With r2SCAN meta-GGA, we obtain for monoclinic Pb3Sn2Se2Te3 in C2/m, no. 12 an enthalpy of formation of -0.47 eV/atom. With PET-OMat-S (machine-learned potential), we obtain for tetragonal strontium gallium aluminum sulfide (SrGaAlS4) in P4/nbm, no. 125 (remark: without LO-TO splitting) a highest phonon wavenumber at q = 0 (without LO–TO splitting) of 469 cm^-1. Calculations on a bromine substitutional on tellurium (Br_Te) (next to 3 Ag and 3 Sb) in rhombohedral Ag4GeSb3Te8 in R-3m, no. 166 (substitution level 1/16) with r²SCAN+SOC yield a mean density of states in a window of roughly ±0.4 eV centred on E_F of 0.257 states/eV per atom. With r²SCAN+SOC, we obtain for a sodium substitutional on copper (Na_Cu) in B2 PdCu in Pm-3m, no. 221 (substitution level 1/16) (remark: doubtful: it includes the strain energy of another functional's geometry) an energy of substitution of 0.57 eV. Calculations on NbCrN in P4/nmm with r²SCAN+rVV10 yield an enthalpy of formation of -0.87 eV/atom. With rVV10, we obtain for a two-dimensional crystal of monoclinic platinum vanadium telluride (PtV2Te6) in C2/m, no. 12 (1-layer) a magnetization M of 0.29 μ_B/atom. With Hartree-Fock, we obtain for monoclinic calcium copper platinum oxide (Ca7CuPt2O12) in C2, no. 5 a largest local spin magnetic moment μ_spin of 0.927 μB. Calculations on the monoclinic Cu2ZrSSeTe(001) surface in C2/m, no. 12 (7.0 Å thick) with HSE06 hybrid DFT yield a computed band gap of 1.01 eV.